We ran GGA-PBE on Ba3ZrNbSnO9 (space group Amm2) and found that its cell length a is 4.179 Å, its unit-cell edge length b is 5.906 Å, its cell length c is 17.70 Å, its density is 6.529 g/cc and its mean nearest-neighbour (NN) spacing is 2.240 Å.
When TiWO5 (space group Amm2, No. 38) is calculated with GGA-PBE, the cell length a is 3.787 Å, the unit-cell edge length b is 3.825 Å, the cell length c is 12.84 Å, the density is 5.564 g/cc, the mean nearest-neighbour (NN) spacing is 1.896 Å and the shortest W–X distance (X in the first shell) is 1.823 Å.
When a nanosheet of AgGaBr4 is calculated with GGA-PBE, the cell length a is 3.878 Å, the unit-cell edge length b is 7.084 Å, the mean nearest-neighbour (NN) spacing is 2.614 Å and the thickness between the outermost atoms is 3.029 Å.
We ran GGA-PBEsol on ordered SrHf0.5Ti0.5O3 (space group P4/mmm, No. 123) ([001] axis strained uniaxially by +1.2%) and found that its cell length a is 5.627 Å, its cell length c is 4.067 Å, its density is 6.416 g/cc, its mean nearest-neighbour (NN) spacing is 2.141 Å, its shortest O–X distance (X in the first shell) is 1.936 Å and its maximum first-shell O–neighbour separation r_max is 2.043 Å.
We ran GGA-PBEsol on ordered Zr0.2Ti0.8N (space group R-3m, No. 166) ([0001] axis strained uniaxially by -1%) and found that its cell length a is 3.035 Å, its cell length c is 36.72 Å, its density is 6.000 g/cc, its mean nearest-neighbour (NN) spacing is 2.124 Å, its shortest Ti–X distance (X in the first shell) is 2.107 Å and its maximum first-shell Ti–neighbour separation r_max is 2.120 Å.
We ran GGA-PBE on ZnO (space group P42/mnm) and found that its cell length a is 5.623 Å, its cell length c is 3.287 Å, its density is 5.202 g/cc, its mean nearest-neighbour (NN) spacing is 1.971 Å and its shortest Zn nearest-neighbor distance is 1.971 Å. Measurements on ZnO (zincite, P63mc) find a density of 5.6 g/cm³ (synthetic).
We ran PBE+U on Sr3LaCr2O8 (space group Amm2) and found that its cell length a is 5.457 Å, its unit-cell edge length b is 5.480 Å and its cell length c is 12.68 Å.
We ran GGA-PBEsol on ZrMnSi (space group Pnma) (spins ferromagnetic) and found that its cell length a is 6.533 Å, its unit-cell edge length b is 3.648 Å, its cell length c is 7.550 Å, its density is 6.432 g/cc and its mean nearest-neighbour (NN) spacing is 2.479 Å.
When W4Ag (space group I4/mmm, No. 139) is calculated with GGA-PBEsol, the cell length a is 3.224 Å, the cell length c is 15.38 Å, the density is 17.52 g/cc and the mean nearest-neighbour (NN) spacing is 2.698 Å.
We ran r2SCAN+rVV10 on ordered Ge1.5Si0.5C (space group P3m1, No. 156) (at 1 GPa) and found that its cell length a is 3.036 Å, its cell length c is 11.35 Å, its density is 4.947 g/cc, its mean nearest-neighbour (NN) spacing is 1.972 Å, its shortest Ge–X distance (X in the first shell) is 1.970 Å and its maximum first-shell Ge–neighbour separation r_max is 2.509 Å.
When MgGeN2 (space group P3m1, No. 156) (-0.8% (0001) biaxial strain) is calculated with GGA-PBEsol, the cell length a is 3.183 Å, the cell length c is 5.390 Å, the density is 4.386 g/cc, the mean nearest-neighbour (NN) spacing is 1.869 Å, the shortest Mg–X distance (X in the first shell) is 1.979 Å and the maximum first-shell Mg–neighbour separation r_max is 2.146 Å. Experiment gives unstrained MgGeN2 (Pna21) a density of 4.41 g/cm³ (X-ray density, X-ray powder diffraction).
When VNbCSi (space group R3m, No. 160) (-0.5% (0001) biaxial strain) is calculated with GGA-PBE, the cell length a is 3.027 Å, the cell length c is 19.55 Å, the density is 5.907 g/cc, the mean nearest-neighbour (NN) spacing is 2.224 Å, the shortest Si–X distance (X in the first shell) is 2.671 Å and the maximum first-shell Si–neighbour separation r_max is 3.027 Å.
When VW3CN3 (space group P3m1, No. 156) is calculated with GGA-PBEsol, the cell length a is 2.842 Å, the cell length c is 11.19 Å, the density is 13.93 g/cc and the mean nearest-neighbour (NN) spacing is 2.146 Å.
We ran GGA-PBEsol on CaHF (space group F-43m, No. 216) and found that its cell length a is 5.398 Å, its density is 2.538 g/cc and its mean nearest-neighbour (NN) spacing is 2.337 Å.
When TaSbO5 (space group Pm, No. 6) (+0.8% (100) biaxial strain) is calculated with DFT-LDA, the cell length a is 3.831 Å, the unit-cell edge length b is 3.843 Å, the cell length c is 6.746 Å, the density is 6.652 g/cc, the mean nearest-neighbour (NN) spacing is 1.922 Å and the shortest Sb–X distance (X in the first shell) is 1.922 Å.
When SnGeSi6O16 (space group C2) (+2% biaxial strain in the (010) plane) is calculated with GGA-PBEsol, the cell length a is 16.18 Å, the unit-cell edge length b is 7.131 Å, the cell length c is 7.301 Å, the density is 2.713 g/cc, the mean nearest-neighbour (NN) spacing is 1.651 Å and the shortest O–X distance (X in the first shell) is 1.628 Å.
We ran GGA-PBE on cubic ZnS and found that its cell length a is 5.445 Å, its density is 4.010 g/cc, its mean nearest-neighbour (NN) spacing is 2.358 Å, its shortest S–X distance (X in the first shell) is 2.358 Å and its maximum first-shell S–neighbour separation r_max is 2.358 Å. In the lab, it shows a = 5.415 Å (zincblende, 298 K) and a density of 4 g/cm³ (sphalerite, natural, 1.18 wt% Fe).
We ran GGA-PBEsol on TaVN2 (space group P4/mmm, No. 123) (at 2.5 GPa) and found that its cell length a is 3.007 Å, its cell length c is 4.240 Å, its density is 11.26 g/cc, its mean nearest-neighbour (NN) spacing is 2.120 Å, its shortest Ta–X distance (X in the first shell) is 2.120 Å and its maximum first-shell Ta–neighbour separation r_max is 2.126 Å.
When TiMo2 (space group Fmmm) (+0.5% biaxial strain in the (010) plane) is calculated with GGA-PBEsol, the cell length a is 3.133 Å, the unit-cell edge length b is 4.494 Å, the cell length c is 13.19 Å, the density is 8.578 g/cc, the mean nearest-neighbour (NN) spacing is 2.684 Å and the shortest Ti–X distance (X in the first shell) is 2.714 Å.
We ran GGA-PBEsol on InGaAlP3 (space group P3m1, No. 156) (-1% (0001) biaxial strain) and found that its cell length a is 3.913 Å, its cell length c is 9.778 Å, its density is 3.900 g/cc, its mean nearest-neighbour (NN) spacing is 2.381 Å, its shortest Al–X distance (X in the first shell) is 2.350 Å and its maximum first-shell Al–neighbour separation r_max is 2.383 Å.
We ran GGA-PBEsol on FeCo2Ni4Cu (space group Pmm2, No. 25) and found that its cell length a is 3.497 Å, its unit-cell edge length b is 3.518 Å, its cell length c is 6.877 Å, its density is 9.262 g/cc and its mean nearest-neighbour (NN) spacing is 2.440 Å.
We ran r²SCAN on B2 IrAl (at 7.5 GPa) and found that its cell length a is 2.966 Å, its density is 13.95 g/cc, its mean nearest-neighbour (NN) spacing is 2.569 Å, its shortest Al–X distance (X in the first shell) is 2.569 Å, its maximum first-shell Al–neighbour separation r_max is 2.569 Å and its dilatation ΔV/V is -2.740 %. Experiment gives IrAl (B2, Pm-3m) at ambient pressure a = 2.985 Å. Experiment gives IrAl (Pm-3m) at ambient pressure a density of 13.709 g/cm³ (X-ray).
When Pb2ZnS2Te (space group I4mm) (at 3 GPa) is calculated with GGA-PBE, the cell length a is 3.988 Å, the cell length c is 20.50 Å, the density is 6.840 g/cc, the mean nearest-neighbour (NN) spacing is 2.695 Å, the shortest S–X distance (X in the first shell) is 2.289 Å and the maximum first-shell S–neighbour separation r_max is 2.960 Å.
When V2Nb3Ta2C7 (space group R3m) (-3% uniaxial strain along [0001]) is calculated with r²SCAN, the cell length a is 3.143 Å, the cell length c is 51.30 Å, the density is 9.383 g/cc, the mean nearest-neighbour (NN) spacing is 2.170 Å, the shortest Nb–X distance (X in the first shell) is 2.188 Å and the maximum first-shell Nb–neighbour separation r_max is 2.245 Å.
When RuNiCu (space group Fmm2, No. 42) (at 10 GPa) is calculated with GGA-PBE, the cell length a is 2.706 Å, the unit-cell edge length b is 4.224 Å, the cell length c is 12.62 Å, the density is 10.28 g/cc, the mean nearest-neighbour (NN) spacing is 2.445 Å and the shortest Ru–X distance (X in the first shell) is 2.492 Å.
We ran PBE+D3(BJ) on Ga4Te3S (space group P3m1) (-1% biaxial strain in the (0001) plane) and found that its cell length a is 3.934 Å, its cell length c is 16.35 Å, its density is 5.258 g/cc, its mean nearest-neighbour (NN) spacing is 2.516 Å, its shortest Te–X distance (X in the first shell) is 2.637 Å and its maximum first-shell Te–neighbour separation r_max is 2.643 Å.
We ran GGA-PBE on ordered Hg0.375Zn0.625Se (space group Pm, No. 6) (-1% (001) biaxial strain) and found that its cell length a is 7.194 Å, its unit-cell edge length b is 4.140 Å, its cell length c is 14.07 Å, its density is 6.273 g/cc, its mean nearest-neighbour (NN) spacing is 2.520 Å and its shortest Se–X distance (X in the first shell) is 2.465 Å.
When Ir2NiCuAl4 (space group Cmmm, No. 65) ([010] axis strained uniaxially by -1.2%) is calculated with GGA-PBEsol, the cell length a is 5.946 Å, the unit-cell edge length b is 11.66 Å, the cell length c is 2.967 Å, the density is 9.921 g/cc, the mean nearest-neighbour (NN) spacing is 2.527 Å and the shortest Al–X distance (X in the first shell) is 2.499 Å.
We ran GGA-PBE on SnBiSbS4 (space group I-4m2) (at 3 GPa) and found that its cell length a is 5.582 Å, its cell length c is 11.04 Å, its density is 5.577 g/cc, its mean nearest-neighbour (NN) spacing is 2.750 Å, its shortest S–X distance (X in the first shell) is 2.696 Å and its maximum first-shell S–neighbour separation r_max is 2.824 Å.
When CoNiSi4 (space group P4/mmm, No. 123) ([001] axis strained uniaxially by +2%) is calculated with GGA-PBE, the cell length a is 3.777 Å, the cell length c is 5.493 Å, the density is 4.873 g/cc, the mean nearest-neighbour (NN) spacing is 2.325 Å, the shortest Si–X distance (X in the first shell) is 2.320 Å and the maximum first-shell Si–neighbour separation r_max is 2.800 Å.
When ScV3CdO8 (space group Cmc21, No. 36) is calculated with PBE+U, the cell length a is 6.139 Å, the unit-cell edge length b is 10.49 Å and the cell length c is 9.813 Å.
When FeCo2 (space group P-6m2, No. 187) (at 4 GPa) is calculated with GGA-PBEsol (remark: doubtful), the cell length a is 2.431 Å, the cell length c is 11.64 Å, the density is 9.686 g/cc, the mean nearest-neighbour (NN) spacing is 2.386 Å, the shortest Co–X distance (X in the first shell) is 2.373 Å and the maximum first-shell Co–neighbour separation r_max is 2.431 Å.